amorphous InGaZnO$_{4}$ surface with OH at an areal density of 6.9 nm⁻², surface O atom (bonded to Ga and In; accepting an H bond from N; 0.4 Å below the adsorbate-free surface's top heavy atom) beside reacted Ta(NMe2)5 (turned into C10H31N5Ta (with H from the slab, on Ga and O)), adsorbed at an areal density of 0.86/nm² by r2SCAN+rVV10 (remark: one small patch, and a learned potential made the glass; the surface is metastable, as it has a lower form; other products may be lower) -> interatomic distance between bonded O and Ga atoms 1.84 Å, interatomic distance between bonded O and In atoms 2.01 Å, acceptor···H separation in the H bond accepted from N–H 1.45 Å